First-principles data

Q: What does PBEsol on HSE06 geometries give for a defect pair of a substitutional B impurity at the Al site and a substitutional Zr impurity at the Al site (B_Al–Zr_Al) in AlN (charge 0, spin 1/2, about C1 symmetry, nucleus: Al with 4 N at 1.89 to 1.91 Å, 5.31 Å from the atom with the most spin) (remark: the isotropic part lacks core polarization)?
A: The a_iso(²⁷Al) is 20.1 MHz and the axial part b of the aluminum-27 hyperfine interaction (A∥ = A_iso + 2b) is 0.82 MHz.

Q: What does r²SCAN on HSE06 geometries give for C on O's site next to Ca on Al's site in alpha-Al2O3 (space group R-3c) (charge -1, spin 1, about C1 symmetry, nucleus: Al with 5 O at 1.86 to 2.01 Å and 1 C at 1.94 Å, 1.94 Å from the atom with the most spin) (remark: the isotropic part lacks core polarization)?
A: The a_iso(²⁷Al) is 22.1 MHz and the axial part b of the aluminum-27 hyperfine interaction (A∥ = A_iso + 2b) is 4.88 MHz.